HSE06-D3(BJ)//r2SCAN+rVV10 gives the etch reaction 1/2 Al2O3(s) + 3 H(Me2amd)(g) → Al(Me2amd)3(g) + 1.5 H2O(g) (Me2amd = N,N'-dimethylacetamidinate) of solid Al2O3 [R-3c] (remark: only r2SCAN+rVV10 has a lab check's verdict) an overall reaction energy per atom removed of 1.85 eV.
rev-vdW-DF2//r2SCAN+rVV10 predicts that the etch reaction AlF3(s) + 3 NH3(g) → Al(NH2)3(g) + 3 HF(g) of solid AlF3 [R-3c] (remark: only r2SCAN+rVV10 has a lab check's verdict) has an overall reaction energy per atom removed of 5.78 eV.